Calculated properties

Formula	Symmetry	System	Method	Remark	Result
otherwise H-covered Si(110)	-	band of the Si-H stretch of SiH bonded to three Si (3 modes per cell) at the reacting site before the step Cl* + H* → HCl(g) (at two bonded surface atoms (Si-Cl and Si-H)), 1.3 nm² cell	rev-vdW-DF2	-	ω_harm (intensity-weighted mean) 2091 cm⁻¹
β-Si3N4(0001) surface terminated with 6.0 NH2 and 6.0 NH per nm²	-	band of the rock of NH2 bonded to two Si (one mode per cell) at the reacting site after the step N-H* + MoF6 → N-MoF5* + HF, simulation cell of 1.5 nm²	r²SCAN+rVV10	such values missed their lab check in r2SCAN+rVV10; the product may have lower forms; less sure, as it couples to atoms that were held	harmonic frequency 774 cm⁻¹
α-cristobalite SiO2(101) with 4.9 single silanols per nm²	-	band of the Mo-O stretch of O bonded to Mo and Si (mixed with the Si-O stretch of O bonded to Mo and Si; one mode per cell) at the reacting site after the step O-MoCl4* + H2O → O-MoCl3(OH)* + HCl (earlier: MoCl5 binds at O-H and loses Cl as HCl), 1.6 nm² cell	r²SCAN+rVV10	such values missed their lab check in r2SCAN+rVV10; the product may have lower forms	harmonic frequency 977 cm⁻¹; harmonic freq. (deuterated, H → D) 981 cm⁻¹
4H-SiC	P63mc	Al on Si's site next to interstitial C, 4H polytype, charge 0, Cs symmetry, local vibrational mode: the highest of 2, mainly a stretch of C-C	RPBE at r²SCAN's lattice	-	harmonic vibrational frequency 1744 cm⁻¹
monoclinic HfO2	P21/c	N on O's site next to Si on Hf's site, charge +3, at a 3-fold site of O, C1 symmetry, local vibrational mode: the only one	r²SCAN	its lab check passed, but had no case like this	harmonic vibrational frequency 1011 cm⁻¹; harmonic vibrational frequency with the defect's ¹⁴N replaced by ¹⁵N 991 cm⁻¹; harmonic LVM frequency ω with ³⁰Si instead of ²⁸Si as the defect Si atom 1010 cm⁻¹; harmonic frequency ω with an O atom 1.42 Å away from the defect's N labeled as ¹⁸O instead of ¹⁶O 996 cm⁻¹
diamond-cubic germanium	-	C_i defect, at the measured lattice, charge 0, Cs symmetry, local vibrational mode: the highest of 3, mainly a stretch of Ge-C	RPBE	the ground state's spin is unsure	vibrational wavenumber in the harmonic approximation using a cell with 64 sites and a single k point 714 cm⁻¹
hydroxylated alpha-Al2O3 (0001) carrying 15.3 × 10¹⁴ bridging OH/cm²	-	band of the C-C stretch of CH bonded to two C and Hf (mixed with the C-C stretch of CH bonded to two C; bend of CH bonded to two C and Hf; the 3rd highest in wavenumber of 4 such; one mode per cell) at the reacting site after the step O-H* + Hf(MeCp)2Me(OMe) → O-Hf(MeCp)2(OMe)* + CH4, simulation cell of 1.4 nm²	rev-vdW-DF2	such values missed their lab check in r2SCAN+rVV10; the product may have lower forms	harmonic frequency 1320 cm⁻¹
sinoite (disilicon dinitride oxide)	-	H_i defect, charge -1, C1 symmetry, local vibrational mode: the highest of 2, mainly a stretch of Si-H	HSE06 at r²SCAN's lattice	-	harmonic vibrational frequency 1996 cm⁻¹